We ran r²SCAN+rVV10 on the (10-10) surface of Al3Nd2Ru in P63/mmc and found that its specific surface energy is 1.4 J/m2.
When Ga5O12Sc3 in Pm is calculated with DFT (r2SCAN), the density is 4.89 g/cc, the ΔE vs. competing phases is 10 meV atom⁻¹ and the cohesive energy Ec is 5.76 eV atom⁻¹.
We ran hybrid DFT (HSE06) on CaGe(BO3)2 in R-3 and found that its theoretical bandgap energy is 6.7 eV.
When the (010) surface of Ge2MgNiO6 in C2/c is calculated with DFT (r2SCAN), the specific surface energy is 1.0 J/m2.
When IrMnO4 in I41md is calculated with Boltzmann equation in the hybrid HSE06, the ratio of coherences' conductivity κC to total lattice thermal conductivity at room temperature (Boltzmann equation, HSE06) is 0.00 % and the average phonon linewidth-to-frequency ratio at room temperature from the Boltzmann transport equation with HSE06 is 0.50 %.
When Hf2Mn3Nb in P63/mmc is calculated with DFT (r2SCAN), the mean atomic volume is 17 Å³/atom.
When Ga3Te4 in P-43m is calculated with r²SCAN+rVV10, the formation energy per atom is -0.3 eV atom⁻¹.
We ran r²SCAN+rVV10 on La5SnTe4 in I4/m and found that its total magnetic moment per atom is 0.0 μ_B/atom.
We ran DFT (r2SCAN) on Mn2Co4NiSiB2 in P4/mbm and found that its formation energy per atom is -0.4 eV atom⁻¹.
When γ-Ca2GeO4 (temperature: 300) is calculated with DFT (PBEsol), the phonon thermal conductivity κph in the best heat-conducting direction at room temperature (Boltzmann transport, PBEsol functional) is 7.12 W/(m K), the average κL at room temperature without isotope scattering (PBEsol, phonon BTE) is 6.34 W/(m K), the τ_4ph⁻¹/τ_tot⁻¹ of heat-carrying modes (300 K, BTE, PBEsol) is 3.8 %, the MFP above which phonons contribute half of κL at room temperature from the Boltzmann transport equation with PBEsol is 43.5 nm, the κ_lat (a axis, 300 K, PBEsol BTE) is 4.57 W/(m K) and the κL along b at room temperature (BTE, PBEsol) is 7.01 W/(m K). In experiments on Ca2GeO4 (cunyite, Pnma), the thermal conductivity is 0.03 W/(cm K) (298 K, Cr4+-doped laser crystal).
When Hg4In5Te in R-3m is calculated with r²SCAN+rVV10, the density is 9.30 g/cc, the ΔE vs. competing phases is 22 meV atom⁻¹, the cohesive energy Ec is 1.96 eV atom⁻¹ and the density of states at the Fermi level is 0.37 per eV per atom.
When MgNiP in Pnma is calculated with DFT (r2SCAN), the mean atomic volume is 13 Å³/atom.